Calculated properties

1. cubic Y2O3 (Ia-3), Si atom occupying an Y lattice site (Si_Y), Y site in a shell of 6 O, mean radius 2.28 Å, charge states -1 and -2 with net moments of 0 μB and 1 μB respectively, the -1 state being metastable: DD-r²SCAN (remark: it has rearranged away from the named sites; the host also self-traps holes; such values missed their lab check) vertical emission energy if radiative (hole capture at charge -2) 4.40 eV, vertical photoionization energy (hole release from charge -1) 6.60 eV
2. a-InZnO (In:Zn = 1:3), Zn atom (with a share of the trapped electrons; neighbours O at 1.93 and 2.05 Å; nearest metal Zn at 2.58 Å; 1.93 Å from the defect) at an O vacancy holding one H (charge -1; as H on metal; the missing O was bonded to 2 In and 2 Zn; nearest metals Zn at 1.9 Å, In at 1.9 Å, Zn at 2.1 Å, In at 2.4 Å and Zn at 2.7 Å): LAK on r²SCAN geometries (remark: such values missed their lab check; a learned potential made the glass; it may ionize in a larger cell; metals trap two of the electrons, and in HSE06 such forms are almost never as stable as charge +1) quadrupole coupling C_Q of ⁶⁷Zn 39.1 MHz, field-gradient asymmetry η 0.64
3. substitutional Hf on the W site in amorphous W36Si14N50, mean value over the sites sampled: PBEsol on r²SCAN geometries (remark: not checked against measurements; a learned potential made the glass; only 2 sites gave a value; sites were chosen for an easy hop of the host's atom) binding energy to a neighbouring W vacancy (positive if they attract) 0.40 eV, activation energy of the vacancy hop relative to W's own (barrier difference less binding) -0.85 eV
4. Th diffusion along the coherent interface of Ir(111) with Ru(0001), 1:1 surface cells in registry, relative rotation 0°, ruthenium strained by 0.5% and 0.5%: DFT-PBEsol (remark: the same calculation in r2SCAN missed its lab check; an idealized interface) migration barrier of the pair of substitutional Th and a vacancy on Ir sites (along [-101]) 2.73 eV, migration barrier of the pair of substitutional Th and a vacancy on Ir sites (along [1-21]) 2.73 eV
5. clean (111) surface of rhodium, Cl atom (bonded to Ta) of intact adsorbed TaCl5, adsorption density 1.01 nm⁻²: r²SCAN ΔSCF on r²SCAN+rVV10 geometries (remark: not checked against measurements; a charge-transfer final state, so the main line may lie higher) core-level Cl 2p3/2 binding-energy shift (relative to Cl bonded to Ta in gaseous TaCl5, a mean over 5 such atoms, after adding the adsorbate-free surface's work function) -3.09 eV, final-state (screening) part of the Cl 2p3/2 shift (relative to Cl bonded to Ta in gaseous TaCl5, a mean over 5 such atoms, after adding the adsorbate-free surface's work function) -1.94 eV
6. diamond cubic Si (Fd-3m), B on Si's site next to interstitial Mn, net spin 5 μB at charge +1 and 4 μB at charge 0: hybrid DFT (HSE06) (remark: such values missed their lab check) relaxation energy (charge +1, from the geometry of charge 0) 0.08 eV, Huang Rhys factor (charge +1, from the geometry of charge 0) 2.9, effective phonon energy (charge +1, along the +1/0 configuration coordinate) 29 meV, relaxation energy (charge 0, from the geometry of charge +1) 0.08 eV, Huang Rhys factor (charge 0, from the geometry of charge +1) 2.7, effective phonon energy (charge 0, along the +1/0 configuration coordinate) 28 meV
7. N2H4 adsorbed on Mo(321) already carrying 10.8 F adatoms per square nanometre, 1.11 nm² surface supercell: r²SCAN+rVV10//rev-vdW-DF2 (remark: the same calculation in rev-vdW-DF2 missed its lab check on clean surfaces; the layer rearranges into a higher form than its reference, and a lower one may exist) adsorption energy (negative if bound) -1.51 eV, change in adsorption energy from the clean surface (positive if weaker) 0.54 eV
8. (101) face of alpha-cristobalite SiO2 carrying 4.9 hydroxyls per square nanometre as single silanols, V atom (in ClOV; bonded to O and Cl, and to 2 O of the surface) of the adsorbed product of the step O-VOCl2* + H → O-VOCl* + HCl (earlier: VOCl3 binds at O-H and loses Cl as HCl), adsorption density 0.61 nm⁻²: r²SCAN ΔSCF on r²SCAN+rVV10 geometries (remark: its lab check passed, but had no case like this; its calibration, in a metal, may not carry over; the product may have lower forms; less sure, as electrons probably drifted into a level that the hole pulls down; about the mean of a spin-split line; less sure for a transition metal in a compound) core-level V 2p3/2 binding energy (from the vacuum level of the adsorbate-free surface, calibrated to one measured line) 522.27 eV
9. Al7BN8 (Cm), Bi atom occupying a B lattice site (Bi_B), atomically ordered alloy: hybrid DFT (HSE06) (remark: this charge state isn't settled) distance from the Bi atom to its nearest neighbour, N (charge -2) 2.29 Å, displacement of the Bi atom from the lattice site (charge -2) 0.31 Å, distance from the Bi atom to its nearest neighbour, N (charge -4) 2.25 Å, displacement of the Bi atom from the lattice site (charge -4) 0.05 Å
10. ZnGaInO4 (P2/m), Zn-vacancy pair (Zn_Ga–Vac_Ga), ordered-cation model, N↑ − N↓ equivalent to 3 μB at q = +1 and 2 μB at q = 0, q = +1 not in its lowest-energy configuration but a metastable one: DFT (r2SCAN) (remark: the same atoms are lower as another defect; one charge would lose its carrier to a band; this method missed its lab check) transition level above valence band (+1/0) -0.02 eV, transition level below conduction band (+1/0) 1.81 eV
11. bare β-Si3N4(0001), surface Si atom (bonded to 3 N, and to C of the adsorbate; 0.2 Å below the adsorbate-free surface's top heavy atom) beside intact adsorbed C2H4, coverage 0.67 per nm²: r²SCAN ΔSCF on r²SCAN+rVV10 geometries (remark: its lab check passed, but had no case like this; the surface is metastable, as it has a lower form) core-level Si 2p3/2 binding energy (from the vacuum level of the adsorbate-free surface, calibrated to one measured line) 105.98 eV, core-level Si 2p3/2 binding-energy shift (relative to the substrate's own line) -0.83 eV, initial-state part of the Si 2p3/2 shift (relative to the substrate's own line) -0.86 eV, final-state (screening) part of the Si 2p3/2 shift (relative to the substrate's own line) 0.03 eV
12. Re (P63/mmc), pure shear stress on the (0001) plane in the [2-1-10] direction: DFT-PBEsol (remark: the same calculation in r2SCAN missed its lab check; in r2SCAN the structure is unstable, or nearly so, even before it's strained; earlier instabilities weren't tested) ideal shear strength (first peak of the true stress) 18.2 GPa
13. peroxyacetic acid/HF oxidation of the Si-Si bond in the silicon cluster model SiH(SiH3)(OH)-SiH3, in water, extra explicit H2O: 3, etchant: 1 M and preassociated, oxidation: multistep: ωB97M-V/C-PCM//B3LYP-D4 (remark: this method missed its lab check; the change with temperature is unreliable) log10 of the Eyring rate per bond in s⁻¹ (80 °C, 1 mol/L of preassociated etchant) -1.6
14. elementary step SiF4* + * → SiF3* + F* on Ir(100): harmonic transition-state theory on optB88-vdW//rev-vdW-DF2 (remark: the same calculation in rev-vdW-DF2 missed its lab check on barriers) log10 of the forward rate constant in s⁻¹ (200 °C) 3.0, log10 of the forward rate constant in s⁻¹ (300 °C) 4.5, log10 of the forward rate constant in s⁻¹ (400 °C) 5.6, log10 of the backward rate constant in s⁻¹ (300 °C, per site at unit coverages) 6.5, log10 of the reaction probability per collision from the gas (300 °C) -8.0
15. bare Ru(0001), C atom (bonded to 3 H and C; one of 6 alike) of intact adsorbed SiH2(NHtBu)2, coverage 0.63 per nm²: r²SCAN ΔSCF on r²SCAN+rVV10 geometries (remark: not checked against measurements; at best metastable, as a reacted form is lower) core-level C 1s binding-energy shift (relative to C bonded to 3 H and C in gaseous SiH2(NHtBu)2, after adding the adsorbate-free surface's work function) -0.38 eV, initial-state part of the C 1s shift (relative to C bonded to 3 H and C in gaseous SiH2(NHtBu)2, after adding the adsorbate-free surface's work function) 1.09 eV, final-state (screening) part of the C 1s shift (relative to C bonded to 3 H and C in gaseous SiH2(NHtBu)2, after adding the adsorbate-free surface's work function) -1.47 eV
16. the reaction Al(N(CH3)2)(Cp)* → Al(N(CH3)2)* + (Cp)* on Al/Cu-terminated θ-CuAl2(101): optB88-vdW//rev-vdW-DF2 (remark: this method puts whole depositions too far uphill) reaction energy (each species adsorbed separately) 0.29 eV